First-principles data

Calculations on tetragonal Cu2WTe4 (P-42m, No. 111) (600 K) with r2SCAN+rVV10 yield a cubic anharmonicity of the forces at classical thermal amplitudes as a percentage of the harmonic term of 26, a four-phonon scattering as a percentage of all scattering of heat-carrying phonons of 15 and a coherence contribution to lattice thermal conductivity in percent of 4.
With r2SCAN+U, we obtain for monoclinic CeH2CP2O6 (C2/m, No. 12) an electron Fröhlich coupling constant of 19.0 and an average LO phonon energy of 57 meV.
With DFT-r2SCAN, we obtain for SrGe(PO4)2 (C2/c) a NN P–O separation of 1.51 Å, a NN Ge–O separation of 1.82 Å and a NN Sr–O separation of 2.60 Å.
Calculations on triclinic MnIn2Se3S (P1, No. 1) with r2SCAN+rVV10 yield a vibrational free energy F_vib at T = 50 K of 28 meV atom⁻¹, a vibrational free energy F_vib at T = 100 K of 22 meV atom⁻¹, a vibrational free energy F_vib at T = 200 K of -1 meV atom⁻¹, a vibrational free energy F_vib at T = 298 K of -35 meV atom⁻¹, a vibrational free energy F_vib at T = 600 K of -183 meV atom⁻¹ and a vibrational free energy F_vib at T = 1000 K of -438 meV atom⁻¹.
Calculations on rhombohedral SrGa2SnO6 (R-3, No. 148) with DFT-r2SCAN yield an rms displacement of O along c at 298 K of 0.084 Å and a root-mean-square displacement of oxygen perpendicular to the c axis at 298 K of 0.072 Å.
With DFT-r2SCAN, we obtain for trigonal AgMgRhF6 (P-31c, No. 163) (300 K) a median velocity of phonons carrying heat along the best-conducting direction of 1.4 km s⁻¹ and a median relaxation time τ of the heat carriers in the direction of maximum thermal conductivity of 5.1 ps.
With DFT-r2SCAN, we obtain for tetragonal holmium pyrogermanate a max. thickness-shear k² of 0.0 %, a maximum e_31,f of a clamped film of 0.09 C/m2 and a maximum harvesting FOM (e_31,f)²/(ε_0ε_r) of 0.08 GPa.
Calculations on free holes in monoclinic Ge4Te3S (P2/c, No. 13) with r2SCAN + SOC (remark: The undoped crystal's own electrons and holes change the coefficient by 10 μV/K or more up to 10¹⁸ per cm³ at 600 K and up to 10¹⁹ at 900 K, and the second set's often at heavier doping and lower temperature too. Those values hang on the gap, and on giving electrons and holes the same relaxation time. r2SCAN usually makes a gap too narrow. HSE06 gives these bands a gap of 0.65 eV) yield a Seebeck coefficient α for a doping density of 1e+18/cm³ at 300 K of 313 μV K⁻¹, a Seebeck coefficient α for a doping density of 1e+19/cm³ at 300 K of 160 μV K⁻¹, a Seebeck coefficient α for a doping density of 1e+20/cm³ at 300 K of 106 μV K⁻¹ and a Seebeck coefficient α for a doping density of 1e+21/cm³ at 300 K of 39 μV K⁻¹.
With DFT-r2SCAN, we obtain for orthorhombic zinc tantalate (Imm2, No. 44) (300 K) a 50% quantile of the κ_L-weighted phonon frequency distribution of 67 cm-1 and a 90% quantile of the κ_L-weighted phonon frequency distribution of 224 cm-1.
With r2SCAN + SOC, we obtain for n-type conduction in orthorhombic Ag5(AsO4)F2 (Amm2, No. 38) (remark: The undoped crystal's own electrons and holes change the coefficient by 10 μV/K or more up to 10¹⁹ per cm³ at 300 K, up to 10¹⁹ at 600 K and up to 10²⁰ at 900 K, and the second set's often at heavier doping and lower temperature too. Those values hang on the gap, and on giving electrons and holes the same relaxation time. r2SCAN usually makes a gap too narrow. HSE06 gives these bands a gap of 1.15 eV) a maximum PF/τ at 300 K with a Seebeck coefficient of at least 100 μV/K in magnitude of 2.2 ×10¹⁰ W/(m K² s).
Calculations on Y3HfN4 (Cmmm) with DFT-r2SCAN yield a frequency of the highest phonon mode of 600 cm-1, a phonon band centre of 310 cm-1, a Debye temperature from the first moment of the phonon density of states of 596 K, a width of the largest phonon bandgap of 23 cm-1, a vibrational energy at 0 K of 57.7 meV atom⁻¹ and a c_v at 298 K of 0.324 J/g·K.
Calculations on triclinic erbium selenite (P-1, No. 2) (600 K) with DFT-r2SCAN yield a lattice thermal conductivity along the a axis of 1.4 W/(m K), a b-direction phonon thermal conductivity k_ph of 1.0 W/(m K) and a κ_lat (c axis) of 1.0 W/(m K).
Calculations on tetragonal zinc tin phosphide (P-4m2, No. 115) with r2SCAN + SOC (remark: The undoped crystal's own electrons and holes change the coefficient by 10 μV/K or more up to 10¹⁸ per cm³ at 900 K, and the second set's often at heavier doping and lower temperature too. Those values hang on the gap, and on giving electrons and holes the same relaxation time. r2SCAN usually makes a gap too narrow. HSE06 gives these bands a gap of 1.27 eV) yield an undoped electrical conductivity over relaxation time along the a axis at 600 K of 0.0018 ×10¹⁸ per Ω m s, an undoped electrical conductivity over relaxation time along the a axis at 900 K of 0.054 ×10¹⁸ per Ω m s, a σ_c/τ (undoped, 600 K) of 0.0015 ×10¹⁸ per Ω m s and a σ_c/τ (undoped, 900 K) of 0.045 ×10¹⁸ per Ω m s.
Calculations on free holes in tetragonal La2Cu2O2TeSe (P4mm, No. 99) with HSE06 + SOC yield a Seebeck coefficient α for a doping density of 1e+18/cm³ at 900 K of 633 μV K⁻¹, a Seebeck coefficient α for a doping density of 1e+19/cm³ at 900 K of 436 μV K⁻¹, a Seebeck coefficient α for a doping density of 1e+20/cm³ at 900 K of 249 μV K⁻¹ and a Seebeck coefficient α for a doping density of 1e+21/cm³ at 900 K of 112 μV K⁻¹.
Calculations on orthorhombic AgHg2BS4 (Pmn21, No. 31) with DFT-r2SCAN yield a low-frequency dielectric constant of 18.2.
With HSE06 + SOC, we obtain for n-type conduction in trigonal BiRhTeO6 (P-31c, No. 163) a Seebeck coefficient α for a doping density of 1e+18/cm³ at 600 K of -669 μV K⁻¹, a Seebeck coefficient α for a doping density of 1e+19/cm³ at 600 K of -471 μV K⁻¹, a Seebeck coefficient α for a doping density of 1e+20/cm³ at 600 K of -277 μV K⁻¹ and a Seebeck coefficient α for a doping density of 1e+21/cm³ at 600 K of -103 μV K⁻¹.
With r2SCAN + SOC, we obtain for n-type conduction in monoclinic SrCuSbTe3 (P21/m, No. 11) (remark: The undoped crystal's own electrons and holes change the coefficient by 10 μV/K or more up to 10¹⁸ per cm³ at 600 K and up to 10¹⁹ at 900 K, and the second set's often at heavier doping and lower temperature too. Those values hang on the gap, and on giving electrons and holes the same relaxation time. r2SCAN usually makes a gap too narrow. HSE06 gives these bands a gap of 0.89 eV) a maximum PF/τ at 300 K of 4.2 ×10¹⁰ W/(m K² s), a maximum PF/τ at 600 K of 9.9 ×10¹⁰ W/(m K² s) and a maximum PF/τ at 900 K of 16 ×10¹⁰ W/(m K² s).
With HSE06 + SOC, we obtain for free holes in monoclinic MgZn2(AsO4)2 (P21/c, No. 14) a Seebeck coefficient α for a doping density of 1e+18/cm³ at 900 K of 824 μV K⁻¹, a Seebeck coefficient α for a doping density of 1e+19/cm³ at 900 K of 626 μV K⁻¹, a Seebeck coefficient α for a doping density of 1e+20/cm³ at 900 K of 427 μV K⁻¹ and a Seebeck coefficient α for a doping density of 1e+21/cm³ at 900 K of 226 μV K⁻¹.
Calculations on tetragonal AgCuVO4 (I-4, No. 82) (300 K) with DFT-r2SCAN yield a cubic anharmonicity of the forces at classical thermal amplitudes as a percentage of the harmonic term of 18, a four-phonon scattering as a percentage of all scattering of heat-carrying phonons of 21 and a coherence contribution to lattice thermal conductivity in percent of 13.
Calculations on Sr2CuO2Br (R-3m) (at 600 K) with DFT-r2SCAN yield a cubic anharmonicity of the forces at classical thermal amplitudes as a percentage of the harmonic term of 29, a four-phonon scattering as a percentage of all scattering of heat-carrying phonons of 25 and a coherence contribution to lattice thermal conductivity in percent of 7.
With r2SCAN+rVV10, we obtain for orthorhombic RbPSe2S (Immm, No. 71) (300 K) a lattice thermal conductivity κ_L of an individual 100 nm crystallite along the a axis of 0.59 W/(m K), a κ_L along b in a single 100 nm grain of 0.26 W/(m K) and a phonon thermal conductivity in the c direction inside one 100 nm grain of 0.39 W/(m K).
Calculations on orthorhombic Y4ZnTe3 (Cmmm, No. 65) with PBEsol + SOC yield a room-temperature resistivity of 43.0 μΩ-cm.
Calculations on n-type conduction in rhombohedral LuSF (R-3m, No. 166) with HSE06 + SOC yield a Seebeck coefficient α for a doping density of 1e+18/cm³ at 600 K of -621 μV K⁻¹, a Seebeck coefficient α for a doping density of 1e+19/cm³ at 600 K of -423 μV K⁻¹, a Seebeck coefficient α for a doping density of 1e+20/cm³ at 600 K of -231 μV K⁻¹ and a Seebeck coefficient α for a doping density of 1e+21/cm³ at 600 K of -81 μV K⁻¹.
Calculations on monoclinic Y2TiVO6 (P21/c, No. 14) with r2SCAN+U yield an rms displacement u_rms of Y along [100] at T = 298 K of 0.071 Å, a r.m.s. amplitude of vibration of yttrium parallel to the b axis at 298 K of 0.063 Å, an rms displacement of Y along c at 298 K of 0.074 Å, an rms displacement u_rms of Ti along [100] at T = 298 K of 0.062 Å, a r.m.s. amplitude of vibration of titanium parallel to the b axis at 298 K of 0.061 Å and an rms displacement of Ti along c at 298 K of 0.062 Å.
Calculations on hexagonal Li3Sr2C6O6N6F (P63/m, No. 176) (600 K) with DFT-r2SCAN yield a 50% quantile of the κ_L-weighted phonon frequency distribution for a 100 nm grain size of 73 cm-1 and a 90% quantile of the κ_L-weighted phonon frequency distribution for a 100 nm grain size of 377 cm-1.
Calculations on n-type conduction in hexagonal KAs4O6Br (P6/mmm, No. 191) with r2SCAN + SOC yield a Seebeck coefficient α for a doping density of 1e+18/cm³ at 600 K of -704 μV K⁻¹, a Seebeck coefficient α for a doping density of 1e+19/cm³ at 600 K of -506 μV K⁻¹, a Seebeck coefficient α for a doping density of 1e+20/cm³ at 600 K of -313 μV K⁻¹ and a Seebeck coefficient α for a doping density of 1e+21/cm³ at 600 K of -142 μV K⁻¹.
With r2SCAN+U, we obtain for rhombohedral TiVO3 (R-3, No. 148) a c_v at 298 K of 0.639 J/g·K.
With HSE06 + SOC, we obtain for n-type conduction in calcio-olivine (dicalcium silicate) a Seebeck coefficient α for a doping density of 1e+18/cm³ at 600 K of -507 μV K⁻¹, a Seebeck coefficient α for a doping density of 1e+19/cm³ at 600 K of -311 μV K⁻¹ and a Seebeck coefficient α for a doping density of 1e+20/cm³ at 600 K of -135 μV K⁻¹.
Calculations on electrons in SrAl2Si2 (P-3m1) with r2SCAN + SOC (remark: The undoped crystal's own electrons and holes change the coefficient by 10 μV/K or more up to 10²⁰ per cm³ at 300 K, up to 10²⁰ at 600 K and up to 10²⁰ at 900 K, and the second set's often at heavier doping and lower temperature too. Those values hang on the overlap, and on giving electrons and holes the same relaxation time. r2SCAN can close a real gap. HSE06 gives these bands no gap) yield a maximum PF/τ at 300 K of 8.8 ×10¹⁰ W/(m K² s), a maximum PF/τ at 600 K of 30 ×10¹⁰ W/(m K² s) and a maximum PF/τ at 900 K of 55 ×10¹⁰ W/(m K² s).
With r2SCAN + SOC, we obtain for n-type conduction in monoclinic Ga2Se5 (C2/m, No. 12) a Seebeck coefficient α for a doping density of 1e+18/cm³ at 900 K of -593 μV K⁻¹, a Seebeck coefficient α for a doping density of 1e+19/cm³ at 900 K of -397 μV K⁻¹, a Seebeck coefficient α for a doping density of 1e+20/cm³ at 900 K of -215 μV K⁻¹ and a Seebeck coefficient α for a doping density of 1e+21/cm³ at 900 K of -78 μV K⁻¹.
Calculations on n-type conduction in tetragonal Sr2Bi (I4/mmm, No. 139) with r2SCAN + SOC (remark: The undoped crystal's own electrons and holes change the coefficient by 10 μV/K or more up to 10²⁰ per cm³ at 300 K, up to 10²¹ at 600 K and up to 10²¹ at 900 K, and the second set's often at heavier doping and lower temperature too. Those values, of which some even have their sign reversed, hang on the overlap, and on giving electrons and holes the same relaxation time. r2SCAN can close a real gap. HSE06 gives these bands no gap) yield a Seebeck coefficient α for a doping density of 1e+18/cm³ at 900 K of -12 μV K⁻¹, a Seebeck coefficient α for a doping density of 1e+19/cm³ at 900 K of -13 μV K⁻¹, a Seebeck coefficient α for a doping density of 1e+20/cm³ at 900 K of -18 μV K⁻¹ and a Seebeck coefficient α for a doping density of 1e+21/cm³ at 900 K of -58 μV K⁻¹.
Calculations on monoclinic Ca2ScMoO6 (P21/c, No. 14) with r2SCAN+U yield an atomic volume of 12.1 Å3/atom.